At the DD-PBE0 on HSE06 geometries level, the ($\mathrm{V_{O}}$ + $\mathrm{V_{O}}$) complex in baddeleyite (ZrO$_{2}$) (charge -1, spin 1/2, on the O site with 4 Zr at a mean 2.21 Å and the O site with 4 Zr at a mean 2.21 Å, about Ci symmetry, nucleus: Zr with 6 O at 2.05 to 2.26 Å, 3.46 Å from the atom with the most spin, mean of 2 alike) (remark: hardly checked against measurements for such a metal; the orbital term is left out, and may be large; the isotropic part lacks core polarization) shows an axial ⁹¹Zr hyperfine coupling b (A∥ = a + 2b) of -1.61 MHz.